Computed values

baddeleyite-type hafnium(IV) oxide, Ti–C defect pair (Ti<sub>Hf</sub>–C<sub>O</sub>), ground-state configuration in each charge state by r2SCAN (remark: not checked against measurements) => charge-state +4 relaxation volume, Fermi level pinned to the valence band edge 3.9 Å3, relaxation volume for q = +4, E<sub>F</sub> at the CBM 7.4 Å3, change in formation energy per unit tensile biaxial strain in the (001) plane for charge state +4 with the Fermi level at the valence band maximum 64 meV/%, formation energy strain slope, uniaxial tension ∥ [100], q = +4, E<sub>F</sub> − E<sub>VBM</sub> = 0 35 meV/%
(-111) face of β-ZrF<sub>4</sub>, ligand transfer F* + SiCl4 → Cl* + SiFCl3, which hands Cl to a top Zr atom (originally bonded to 6 F), 1.80 nm² slab cell by transition-state theory on ωB97M-V//r²SCAN+rVV10 (remark: r2SCAN+rVV10 missed its lab check on barriers) => log10 of the rate per vacant site in s⁻¹ for barrier crossing from the gas phase, 1 Torr and 150 °C -6.1, log10 of the rate per vacant site in s⁻¹ for barrier crossing from the gas phase, 1 Torr and 250 °C -4.8, log10 of the rate per vacant site in s⁻¹ for barrier crossing from the gas phase, 1 Torr and 350 °C -4.0, log10 k (k in s⁻¹) at 150 °C, starting from the adsorbed state -1.1, log10 k (k in s⁻¹) at 250 °C, starting from the adsorbed state 1.3, log10 k (k in s⁻¹) at 350 °C, starting from the adsorbed state 2.8
Hf<sub>0.5</sub>Zr<sub>0.5</sub>O<sub>2</sub>:Ti (Pca2₁, Ti on 6.25% of cation sites), (001) layer under equibiaxial strain of -2%, one Hf<sub>15</sub>Zr<sub>15</sub>Ti<sub>2</sub>O<sub>64</sub> special quasi-random cell, domain-wall-free switching with interchange of spacer and polar sublayers by PBEsol (remark: not checked against measurements) => transition-state energy for polarization switching, relative to the initial polar state 63.7 meV per formula unit, energy difference between the reversed and initial states at fixed dopant positions 0.1 meV per formula unit, switched charge density along c divided by two (P<sub>s</sub>) 61.8 μC cm⁻²
InGaZnO<sub>4</sub> quenched into the amorphous state at 3 K ps⁻¹, Ga atom (neighbours O at 1.81, 1.88 and 1.93 Å; H at 1.53 Å; nearest metal Zn at 2.77 Å; 1.53 Å from the defect) at an O vacancy holding two H (charge 0; as two H on metals; the missing O was bonded to 2 In and 1 Zn; nearest metals In at 2.0 Å, In at 2.1 Å, Zn at 2.2 Å, Ga at 2.9 Å and Zn at 3.3 Å) by HSE06 on r²SCAN geometries (remark: such values missed their lab check; a learned potential made the glass) => C_Q (e²qQ/h) of ⁷¹Ga -33.7 MHz, asymmetry η<sub>Q</sub> of the quadrupole coupling tensor 0.78
adsorbate-free InP(001) in the 2×4 mixed-dimer structure, neutral Zn atom on In's site, in-plane supercell area 2.77 nm² by HSE06-D3(BJ)//r²SCAN+rVV10 (remark: r2SCAN+rVV10 missed its lab check) => E<sub>seg</sub> (layer 6 → top layer), negative if favorable 0.02 eV, segregation energy from the sixth atomic layer to the second atomic layer (a fourfold site next to two cations) (negative if favourable) -0.09 eV, segregation energy from the sixth atomic layer to the second atomic layer (a threefold site next to one cation) (negative if favourable) -0.31 eV, ΔE<sub>seg</sub> (L6 → L4), <0 favourable -0.14 eV
gas-phase reaction RuCp(dmpd) + H2 → Ru(dmpd)H + CpH, dmpd: 2,4-dimethylpentadienyl by PBE0-D3(BJ) => magnitude of the imaginary vibrational frequency at the first-order saddle point 911 cm-1, R(H-H) at the transition state, bond breaking 1.356 Å, d(Ru-C) of the breaking bond in the transition state 2.432 Å, interatomic distance between carbon and hydrogen in the transition state, for the bond that forms 1.603 Å, interatomic distance between ruthenium and hydrogen in the transition state, for the bond that forms 1.617 Å
bare NiSi (010) substrate (Pnma axes, b < a, c), surface Ni atom (bonded to 4 Si, and to Mg of the adsorbate; level with the adsorbate-free surface's top heavy atom) beside reacted MgCp2 (split into C5H5Mg (on Ni) and C5H5 (on Ni and Si)), adsorbed at an areal density of 0.89/nm² by r²SCAN ΔSCF on r²SCAN+rVV10 geometries (remark: its lab check passed, but had no case like this; the thin slab distorts; the surface is metastable, as it has a lower form; other products may be lower) => Ni 2p3/2 relative binding energy (substrate line set to zero) -0.65 eV, initial-state part of BE(Ni 2p3/2) − BE(substrate Ni 2p3/2) -0.73 eV, screening component of the substrate-referenced nickel 2p3/2 binding-energy shift 0.08 eV
the gas-phase dissociation Bi(SH) → Bi + SH by PBE0-D3(BJ)//ωB97X-D3(BJ) (remark: not checked against measurements) => bond dissociation energy (BDE) at 0 K 2.35 eV
AB-type thermal ALD process for Ir on Ir(111) (A = Ir(C2H4)2Cp, B = H<sub>2</sub>O<sub>2</sub>), doses: 10 Pa for 2 s then 100 Pa for 10 s, with 5 s purges by a mean-field microkinetic model on optB88-vdW//rev-vdW-DF2 (worse than guessing on published processes) (remark: this model missed its lab check; the model has no sink for the precursor's carbon, so any that stays limits growth; no growth of Ir, with solid IrO2 favoured; that may be false, as this functional puts deposition too far uphill; not yet steady) => net Ir deposition per ALD cycle at 100 °C 0.00 atoms/nm²
V_O defect in amorphous In-Ga-Zn oxide, In/Ga/Zn = 1/2/1, independent structural model 3 with 171 atoms by HSE06 + transition-state theory with r²SCAN prefactors (remark: a learned potential made the glass; not checked against measurements; the highest saddle's energy is only estimated; corrected for the glass's own relaxation) => common logarithm of the defect's effective diffusion coefficient in cm² s⁻¹, 100 °C, E<sub>F</sub> = E<sub>C</sub>, trapping at charge 0 included -22.8, common logarithm of the defect's effective diffusion coefficient in cm² s⁻¹, 200 °C, E<sub>F</sub> = E<sub>C</sub>, trapping at charge 0 included -18.4, common logarithm of the defect's effective diffusion coefficient in cm² s⁻¹, 300 °C, E<sub>F</sub> = E<sub>C</sub>, trapping at charge 0 included -15.6, common logarithm of the defect's effective diffusion coefficient in cm² s⁻¹, 400 °C, E<sub>F</sub> = E<sub>C</sub>, trapping at charge 0 included -13.5
a free-standing (-201) film of 6 cation layers cut from β (C2/m) Ga2O3, indexed on a 12.2 × 3.0 × 5.8 Å cell, 2×1 cell, with 2 × (O replaced by 2 F) on each face per 45 Å² cell by r²SCAN on r²SCAN+rVV10 geometries (remark: not checked against measurements) => γ<sub>surf</sub> (mean of both faces, relative to the crystal and free HF and H2O at 0 K) -0.3 J/m2, energy relative to the bulk β (C2/m) phase and free HF and H2O at 0 K -63.3 meV per cation, energy of the exchange reaction between the bare film and HF, evolving H<sub>2</sub>O, per O replaced by 2 F (negative if exothermic) -1.891 eV, abs. face-to-face vacuum-level offset 0.00 eV
HCOOH* dissociation to CHOH* + O* on Cl/Mo(110) with 8.9 Cl atoms/nm², slab cell with a surface area of 1.12 nm² by optB88-vdW//rev-vdW-DF2 (remark: not checked against measurements; the layer rearranges into a higher form than its reference, and a lower one may exist) => reaction energy E<sub>rxn</sub>, non-interacting separate adsorbates -0.27 eV